According to r²SCAN, the (101) surface of CaPb (P4/mmm) (11.2 Å film) has a work function of 3.40 eV.

At the vdW-DF3-opt2 level, a N2OTi6(10-10) slab (P-31m) (17.8 Å film) shows a work function of 3.49 eV.

According to r²SCAN, a B1 NpSb(001) slab (18.4 Å film) has a work function of 3.86 eV.

At the PBEsol level, an Al4AuPd(101) slab (P4/mmm) (6.9 Å film) shows a work function of 4.33 eV.

At the PBEsol level, a (11-20)-oriented film of NiO2Pt (about 7 Å thick (on the ordered crystal's own axes), with Cr for the outermost Ni) shows a work function of 4.16 eV.

According to optB88-vdW, a Hf4NbZn5(101) slab (P4/mmm) (6.5 Å film) has a work function of 4.29 eV.

According to r²SCAN, a Mn3Pd7(100) slab (C2/m) (20.3 Å film) (remark: not the ground state) has a work function of 4.35 eV.

According to r²SCAN, an Al4NiPtRu2(110) slab (P4/mmm) (10.6 Å film) has a work function of 4.91 eV.